Calculated properties

gas-phase ion-pair formation e⁻ + Rh(allyl)(CO) → Rh(allyl)⁻ + CO⁺ + e⁻ / PBE0-D3(BJ)//ωB97X-D3(BJ) (remark: not checked against measurements) / thermodynamic threshold (T = 0 K): 15.82 eV
gas-phase dissociative ionization e⁻ + InMe2(OCH2CF3) → InMe(OCH2CF3) + CH3⁺ + 2 e⁻ / r2SCAN-D4//ωB97X-D3(BJ) (remark: not checked against measurements) / thermodynamic threshold (T = 0 K): 12.55 eV
gas-phase ion-pair formation e⁻ + WF5(OSiMe3) → WF5⁻ + OSiMe3⁺ (rearranged) + e⁻ / B2GP-PLYP-D3(BJ)//ωB97X-D3(BJ) (remark: not checked against measurements) / thermodynamic threshold (T = 0 K): 8.57 eV
the gas-phase dissociative electron attachment e⁻ + MoCpBr2 → MoCpBr + Br⁻ / PBE0-D3(BJ)//ωB97X-D3(BJ) (remark: not checked against measurements) / thermodynamic threshold (T = 0 K): 0.14 eV
dissociative ionization of gas-phase GaF3 by electron impact to give GaF2⁺ + F + 2e⁻ / ωB97M-V//ωB97X-D3(BJ) (remark: not checked against measurements) / thermodynamic threshold (T = 0 K): 14.33 eV
gas-phase dissociative electron attachment e⁻ + GeCl(OMe) → Ge(OMe) + Cl⁻ / PBE0-D3(BJ)//ωB97X-D3(BJ) (remark: not checked against measurements) / thermodynamic threshold (T = 0 K): 0.78 eV
the gas-phase dissociative electron attachment e⁻ + ZnMe(StBu) → Zn(StBu) + CH3⁻ / ωB97M-V//ωB97X-D3(BJ) (remark: not checked against measurements) / thermodynamic threshold (T = 0 K): 3.09 eV
gas-phase Pt(OH)⁺ production via e⁻ + Pt(OH)2 → Pt(OH)⁺ + OH + 2e⁻ / CCSD(T)//ωB97X-D3(BJ) (remark: not checked against measurements; a ground state's spin is unsure) / thermodynamic threshold (T = 0 K): 12.78 eV
electron-induced dipolar dissociation of gaseous TaFCl2 into Cl⁻ and TaFCl⁺ / B2GP-PLYP-D3(BJ)//ωB97X-D3(BJ) (remark: not checked against measurements; a ground state's spin is unsure) / thermodynamic threshold (T = 0 K): 9.27 eV
gas-phase ion-pair formation e⁻ + SiH3(hmds) → SiH3⁻ + hmds⁺ (rearranged) + e⁻, hmds: bis(trimethylsilyl)amido / r2SCAN-D4//ωB97X-D3(BJ) (remark: not checked against measurements) / thermodynamic threshold (T = 0 K): 8.72 eV
dissociation of gas-phase BCl2(NH3) on electron capture into neutral Cl and a loose fragment complex of overall formula BCl(NH3)⁻ / B2GP-PLYP-D3(BJ)//ωB97X-D3(BJ) (remark: not checked against measurements) / thermodynamic threshold (T = 0 K): 4.38 eV
electron-induced dipolar dissociation of gaseous HfCl3(OCH2CF3) into Cl⁻ and rearranged HfCl2(OCH2CF3)⁺ / B2GP-PLYP-D3(BJ)//ωB97X-D3(BJ) (remark: not checked against measurements) / thermodynamic threshold (T = 0 K): 8.46 eV
dissociation of an isolated HOCl molecule into ClO and H⁻ upon capture of a free electron / r2SCAN-D4//ωB97X-D3(BJ) (remark: not checked against measurements) / thermodynamic threshold (T = 0 K): 3.08 eV
gas-phase ion-pair formation e⁻ + BEt3 → BEt2⁺ + C2H5⁻ + e⁻ / CCSD(T)//ωB97X-D3(BJ) (remark: not checked against measurements) / thermodynamic threshold (T = 0 K): 10.41 eV
dissociative electron ionisation of isolated Sn(NH2)4 (products: Sn(NH2)3, NH2⁺, 2 e⁻) / CCSD(T)//ωB97X-D3(BJ) (remark: not checked against measurements) / thermodynamic threshold (T = 0 K): 14.33 eV
the gas-phase ion-pair formation e⁻ + Sn(OH)(Me-amd) → Sn(OH)⁺ + Me-amd⁻ + e⁻, Me-amd: N,N'-dimethylacetamidinato / B2GP-PLYP-D3(BJ)//ωB97X-D3(BJ) (remark: not checked against measurements) / thermodynamic threshold (T = 0 K): 8.55 eV
the gas-phase dissociative electron attachment e⁻ + GaBr3(NHMe2) → GaBr2(NHMe2) + Br⁻ / ωB97M-V//ωB97X-D3(BJ) (remark: not checked against measurements) / thermodynamic threshold (T = 0 K): 0.58 eV
gas-phase dissociative ionization e⁻ + ZnEt(OSiH3) → Zn(OSiH3) + C2H5⁺ + 2 e⁻ / PBE0-D3(BJ)//ωB97X-D3(BJ) (remark: not checked against measurements) / thermodynamic threshold (T = 0 K): 11.06 eV
the gas-phase dissociative electron attachment e⁻ + Sr(allyl)2 → Sr(allyl)⁻ + allyl / PBE0-D3(BJ)//ωB97X-D3(BJ) (remark: not checked against measurements) / thermodynamic threshold (T = 0 K): 1.53 eV
gas-phase dissociative electron attachment e⁻ + HfCp(NMe2)3 → Hf(NMe2)3⁻ + Cp / ωB97M-V//ωB97X-D3(BJ) (remark: not checked against measurements) / thermodynamic threshold (T = 0 K): 4.35 eV
dissociative electron ionisation of an isolated SiH2ClBr molecule giving neutral SiH2Br, Cl⁺ and 2 outgoing electrons / r2SCAN-D4//ωB97X-D3(BJ) (remark: not checked against measurements) / thermodynamic threshold (T = 0 K): 17.58 eV
gas-phase dissociative electron attachment e⁻ + Hmmp → (CH3)2COH + CH2OMe⁻ (rearranged), parent molecule: 1-methoxy-2-methyl-2-propanol / PBE0-D3(BJ)//ωB97X-D3(BJ) (remark: not checked against measurements) / thermodynamic threshold (T = 0 K): 1.59 eV
gas-phase ion-pair formation e⁻ + n-Si4H10 → SiH3SiH2SiH2SiH2⁺ (rearranged) + H⁻ + e⁻, parent molecule: tetrasilane / PBE0-D3(BJ)//ωB97X-D3(BJ) (remark: not checked against measurements) / thermodynamic threshold (T = 0 K): 9.44 eV
gas-phase ion-pair formation e⁻ + ReO2(OMe) → ReO(OMe)⁺ + O⁻ + e⁻ / PBE0-D3(BJ)//ωB97X-D3(BJ) (remark: not checked against measurements) / thermodynamic threshold (T = 0 K): 13.39 eV
gas-phase dissociative ionization e⁻ + 4-MeOC6H4NH2 → C7H7O (SMILES COc1cc[c]cc1) + NH2⁺ + 2 e⁻, parent molecule: 4-methoxyaniline / r2SCAN-D4//ωB97X-D3(BJ) / thermodynamic threshold (T = 0 K): 15.23 eV
the gas-phase ion-pair formation e⁻ + Ru(allyl)2 → Ru(allyl)⁺ + allyl⁻ + e⁻ / CCSD(T)//ωB97X-D3(BJ) (remark: not checked against measurements; a ground state's spin is unsure) / thermodynamic threshold (T = 0 K): 9.51 eV
the gas-phase dissociative ionization e⁻ + BCl2I → BCl2⁺ + I + 2 e⁻ / r2SCAN-D4//ωB97X-D3(BJ) (remark: not checked against measurements) / thermodynamic threshold (T = 0 K): 10.77 eV
the gas-phase dissociative ionization e⁻ + Zr(GeH3)Cl3 → Zr(GeH3)Cl2 + Cl⁺ + 2 e⁻ / r2SCAN-D4//ωB97X-D3(BJ) (remark: not checked against measurements) / thermodynamic threshold (T = 0 K): 18.18 eV
gas-phase ion-pair formation e⁻ + Hf(EtCp)(NMe2)2 → Hf(NMe2)2⁺ + EtCp⁻ + e⁻ / r2SCAN-D4//ωB97X-D3(BJ) (remark: not checked against measurements) / thermodynamic threshold (T = 0 K): 8.22 eV
gas-phase dissociative ionization e⁻ + AlCl2(StBu) → AlCl2⁺ + StBu + 2 e⁻ / ωB97M-V//ωB97X-D3(BJ) (remark: not checked against measurements) / thermodynamic threshold (T = 0 K): 11.63 eV
the gas-phase dissociative electron attachment e⁻ + AgCl → Ag + Cl⁻ / CCSD(T)//ωB97X-D3(BJ) (remark: not checked against measurements) / thermodynamic threshold (T = 0 K): -0.40 eV
gas-phase dissociative electron attachment e⁻ + Ga(dmae) → Ga⁻ + dmae, dmae: 2-dimethylaminoethoxo / CCSD(T)//ωB97X-D3(BJ) (remark: not checked against measurements; an atom's spin-orbit lowering may be too small) / thermodynamic threshold (T = 0 K): 4.31 eV